DFT results

Q: What does optB86b-vdW give for Pt5Pd3Fe (Imm2, No. 44) (spin-unpolarized)?
A: The density of states within about 0.4 eV of the Fermi energy is 1.806 states/eV per atom.

Q: What does r2SCAN+rVV10 give for Ni2CoCuIn8 (P422)?
A: The density of states within about 0.4 eV of the Fermi energy is 0.538 states/eV per atom.

Q: What does LAK give for HfGa2-type Al2Ti (ε_biax = -1.5% in the (001) plane)?
A: The density of states within about 0.4 eV of the Fermi energy is 0.400 states/eV per atom.

Task: estimate the LDA+SOC result for VZr4Ge3 (I4/mcm, No. 140).
Answer: density of states within about 0.4 eV of the Fermi energy 0.756 states/eV per atom

Q: What does r2SCAN give for RhMn (Pm-3m, No. 221)?
A: The density of states within about 0.4 eV of the Fermi energy is 0.805 states/eV per atom, the spin polarization near EF is 63.88 % and the largest on-site spin moment is 3.773 μB.
As measured, RhMn (tetragonal CuAu (L1_0) type, P4/mmm) has an ordered moment of 2.3 μB (for Mn, 77 K, neutron diffraction).

Task: estimate the optB86b-vdW result for BiLa2Te (Fddd, No. 70).
Answer: density of states within about 0.4 eV of the Fermi energy 0.581 states/eV per atom

Task: estimate the PBEsol result for Ti6C3S2 (C2/m, No. 12) (ε_biax = +2% in the (100) plane).
Answer: density of states within about 0.4 eV of the Fermi energy 0.514 states/eV per atom, energy relative to the unstrained structure 8.818 meV/atom and average in-plane stress (σxx + σyy)/2 (tensile > 0) 5.397 GPa

Task: estimate the LDA result for Sc5MnPd4 (P4/mmm) (spins ferromagnetic).
Answer: density of states within about 0.4 eV of the Fermi energy 0.797 states/eV per atom and spin polarization near EF -22.41 %

Q: What does BEEF-vdW give for In4HgPd (R-3m, No. 166)?
A: The density of states within about 0.4 eV of the Fermi energy is 0.367 states/eV per atom.

Task: estimate the r2SCAN result for Sn3Ni4Sb (C2/c, No. 15).
Answer: density of states within about 0.4 eV of the Fermi energy 0.451 states/eV per atom and energy relative to the Pmm2 ordering -1.327 meV/atom

Q: What does r2SCAN give for In6AgCuPd8 (I4/mmm, No. 139)?
A: The density of states within about 0.4 eV of the Fermi energy is 0.329 states/eV per atom.

Q: What does PBEsol+SOC give for Sc2Co9Ga (P4/mmm)?
A: The density of states within about 0.4 eV of the Fermi energy is 1.410 states/eV per atom, the largest on-site spin moment is 1.556 μB and the largest magnitude of the atomic orbital moment μL is 0.105 μB.

Q: What does HSE06 give for Ta2NiCo6Si2 (P3m1, No. 156)?
A: The density of states within about 0.4 eV of the Fermi energy is 0.438 states/eV per atom.

Task: estimate the PBEsol result for Ir2Bi2O7 pyrochlore (+1.5% (111) biaxial strain, out-of-plane dimension fixed).
Answer: density of states within about 0.4 eV of the Fermi energy 0.355 states/eV per atom, energy relative to the unstrained structure 7.332 meV/atom and average in-plane stress (σxx + σyy)/2 (tensile > 0) 6.516 GPa

Q: What does HSE06 give for Sn2Ag2SiGeSe8 (C2, No. 5) (-3% (010) biaxial strain, out-of-plane dimension fixed)?
A: The density of states within about 0.4 eV of the Fermi energy is 0.344 states/eV per atom.

Q: What does r2SCAN give for In4PdNi3Sr4 (Pm, No. 6) (ε_biax = -1% in the (010) plane)?
A: The density of states within about 0.4 eV of the Fermi energy is 0.619 states/eV per atom and the average in-plane stress (σxx + σyy)/2 (tensile > 0) is -0.765 GPa.

Q: What does SOGGA give for Ir3Ru2NiBa3As6 (F222, No. 22)?
A: The density of states within about 0.4 eV of the Fermi energy is 0.583 states/eV per atom.

Q: What does r2SCAN give for MnBa2Se4 (Fmmm, No. 69) (-1% [100] uniaxial strain) (remark: not the ground state; doubtful: the average over energy may be far from the value at the Fermi level itself, and can even change the other way)?
A: The density of states within about 0.4 eV of the Fermi energy is 0.675 states/eV per atom.

Q: What does r2SCAN give for NbHf3C2Si2 (P3m1, No. 156)?
A: The density of states within about 0.4 eV of the Fermi energy is 0.392 states/eV per atom.

Q: What does GAM give for FeRh2S4 (P-1) (+2% uniaxial strain along [001])?
A: The density of states within about 0.4 eV of the Fermi energy is 0.560 states/eV per atom and the largest on-site spin moment is 2.426 μB.

Task: estimate the rev-vdW-DF2 result for Pt3SnTe8 (P-3m1, No. 164) (ε_biax = +1% in the (0001) plane).
Answer: density of states within about 0.4 eV of the Fermi energy 0.411 states/eV per atom, energy relative to the unstrained structure 2.069 meV/atom and average in-plane stress (σxx + σyy)/2 (tensile > 0) 1.234 GPa

Task: estimate the PBEsol result for Ti5ZrS8 (Cmmm, No. 65) (-1.5% [001] uniaxial strain).
Answer: density of states within about 0.4 eV of the Fermi energy 0.671 states/eV per atom and σ_uniaxial (tensile > 0) -2.117 GPa

Q: What does r2SCAN give for MgAgCaSr (P-1, No. 2)?
A: The density of states within about 0.4 eV of the Fermi energy is 0.682 states/eV per atom and the energy relative to the Pm ordering is -21.34 meV/atom.

Task: estimate the vdW-DF3-opt2 result for Ba4TeSI2 (P2/m, No. 10).
Answer: density of states within about 0.4 eV of the Fermi energy 0.496 states/eV per atom

Task: estimate the PBEsol result for Ta2Zr4SiC4 (C2/m, No. 12) (at a pressure of 8 GPa).
Answer: density of states within about 0.4 eV of the Fermi energy 0.328 states/eV per atom

Task: estimate the r2SCAN result for GaMg2 (P-62c, No. 190).
Answer: density of states within about 0.4 eV of the Fermi energy 0.312 states/eV per atom

Task: estimate the rSCAN result for Ti2MoRh (Pm-3m).
Answer: density of states within about 0.4 eV of the Fermi energy 0.728 states/eV per atom

Q: What does r2SCAN give for Al6AsS4 (Cmcm, No. 63)?
A: The density of states within about 0.4 eV of the Fermi energy is 0.207 states/eV per atom.

Task: estimate the LDA result for NiPdZn10 (Imm2) (+2.25% uniaxial strain along [010]).
Answer: density of states within about 0.4 eV of the Fermi energy 0.287 states/eV per atom

Q: What does HSE06 give for SnFe3S2 (P6_3/mmc, No. 194)?
A: The density of states within about 0.4 eV of the Fermi energy is 0.256 states/eV per atom, the spin polarization near EF is -37.49 % and the largest on-site spin moment is 3.204 μB.

Task: estimate the PBEsol result for Pd2Mo (Fmmm, No. 69) (at the lattice parameters of CrPd2).
Answer: density of states within about 0.4 eV of the Fermi energy 0.714 states/eV per atom

Task: estimate the r2SCAN result for AlIr6Mg5 (Immm, No. 71).
Answer: density of states within about 0.4 eV of the Fermi energy 0.645 states/eV per atom, modulus of rigidity (Hill average) 85.97 GPa, Young's modulus E in the Hill approximation 220.5 GPa, ν_VRH 0.283, longitudinal sound velocity vl (polycrystalline) 4.776 km/s and transverse elastic wave velocity in the polycrystal 2.629 km/s